Simulation summary

Compound; Symmetry; System; Functional; Result
Ag₂AuMg₃; No. 123; -; DFT-r2SCAN; bulk modulus 77 GPa
B₆P; No. 166; -; DFT-r2SCAN; "mean Bader basin volume (B) 7.2 Å³; mean Bader basin volume (P) 17.9 Å³"
IrK₂O₇Pr₂; No. 167; 193Ir Mössbauer spectroscopy; DFT-r2SCAN; isomer shift against Ir metal (Ir) 1.08 mm/s
C₁₂H₂₀MnN₆O₈S₂; No. 12; -; r2SCAN+rVV10 shifted to the HSE06 gap; "refractive index at 589 nm (along b) 1.51; refractive index at 589 nm (nearly perpendicular to the ab plane) 1.70; refractive index at 589 nm (at 7° from a) 2.15"
C₆H₆I₂N₂O; No. 2; -; r2SCAN+rVV10; "mean Bader charge (C) 0.44 e; mean Bader charge (H) 0.23 e; mean Bader charge (O) -1.24 e; mean Bader charge (N) -1.32 e; mean Bader charge (I) -0.06 e"
AgCl₆PuTl₂; No. 14; -; r2SCAN+U; net moment 0.5 μB per atom
C₁₂H₈Cl₂CuN₄; No. 14; -; r2SCAN+rVV10 shifted to the HSE06 gap; "refractive index at 589 nm (at 14° from a) 1.62; refractive index at 589 nm (at 21° from c) 1.91; refractive index at 589 nm (along b) 1.93"
In₃Na₇Se₈; No. 2; -; r2SCAN+SOC; "valence spin splitting 0.00 meV; valence spin splitting coefficient α 0.00 eV Å; conduction spin splitting 0.00 meV; conduction spin splitting coefficient α 0.00 eV Å"
FeY; No. 166; -; r2SCAN+rVV10; states at the Fermi level 0.86 per eV per atom
O₆PuRb₅; No. 12; -; r2SCAN shifted to the HSE06 gap; "refractive index at 589 nm (at 8° from a) 1.92; refractive index at 589 nm (along b) 1.93; refractive index at 589 nm (nearly perpendicular to the ab plane) 1.95"
Br₆CdNa₂Sn; No. 146; -; r2SCAN+rVV10; "electron mass (in the ab plane) 0.86 m_e; electron mass (along c) 0.57 m_e"
As₃Cs₄; No. 63; -; r2SCAN+rVV10; mean electron mass 3.90 electron masses